First-principles data

r2SCAN+rVV10 run on non-crystalline As18Se82 (at.%) (remark: a learned potential made the glass) finished: electronic dielectric constant = 7.94, static dielectric constant = 10.5
r2SCAN+rVV10 run on non-crystalline (ZrO2)0.6(MgO)0.4 (remark: a learned potential made the glass) finished: electronic dielectric constant = 4.14, static dielectric constant = 22.2
r2SCAN+rVV10 run on non-crystalline Zr0.87Sc0.13O0.793N0.762 (remark: a learned potential made the glass) finished: electronic dielectric constant = 6.38, static dielectric constant = 27.5
r2SCAN+rVV10 run on non-crystalline Al0.55Hf0.45O0.827N0.599 (remark: a learned potential made the glass) finished: electronic dielectric constant = 4.63, static dielectric constant = 17.5
r2SCAN+rVV10 run on amorphous Hf52Nb23Al14La11 oxide (remark: a learned potential made the glass) finished: electronic dielectric constant = 4.26, static dielectric constant = 21.0
r2SCAN+rVV10 run on non-crystalline Ge20Sb7Te23S50 (at.%) (remark: a learned potential made the glass) finished: electronic dielectric constant = 6.88, static dielectric constant = 11.8
r2SCAN+rVV10 run on non-crystalline (SiO2)0.675(La2O3)0.25(TiO2)0.075 (remark: a learned potential made the glass) finished: electronic dielectric constant = 3.24, static dielectric constant = 13.4
r2SCAN+rVV10 run on non-crystalline (In2O3)0.266(SnO2)0.506(WO3)0.228 (remark: a learned potential made the glass) finished: electronic dielectric constant = 4.25, static dielectric constant = 14.8
r2SCAN+rVV10 run on non-crystalline (ZrO2)0.701(Al2O3)0.149(Sc2O3)0.149 (remark: a learned potential made the glass) finished: electronic dielectric constant = 4.31, static dielectric constant = 19.9
r2SCAN+rVV10 run on non-crystalline (SiO2)0.718(Al2O3)0.176(GeO2)0.106 (remark: a learned potential made the glass) finished: electronic dielectric constant = 2.30, static dielectric constant = 4.79
r2SCAN+rVV10 run on non-crystalline As33Sb26Se41 (at.%) (remark: a learned potential made the glass) finished: electronic dielectric constant = 12.3, static dielectric constant = 24.4
r2SCAN+rVV10 run on non-crystalline (ZnO)0.402(In2O3)0.149(SiO2)0.299(HfO2)0.149 (remark: a learned potential made the glass) finished: electronic dielectric constant = 3.62, static dielectric constant = 12.6
r2SCAN+rVV10 run on non-crystalline (La2O3)0.7(Ta2O5)0.3 (remark: a learned potential made the glass) finished: electronic dielectric constant = 4.29, static dielectric constant = 24.1
r2SCAN+rVV10 run on non-crystalline Hf0.8Zr0.2O0.8N0.8 (remark: a learned potential made the glass) finished: electronic dielectric constant = 6.26, static dielectric constant = 29.2
r2SCAN+rVV10 run on amorphous Si62Ge24B14 oxide (remark: a learned potential made the glass) finished: electronic dielectric constant = 2.28, static dielectric constant = 4.27
r2SCAN+rVV10 run on non-crystalline As16S84 (at.%) (remark: a learned potential made the glass) finished: electronic dielectric constant = 4.94, static dielectric constant = 5.82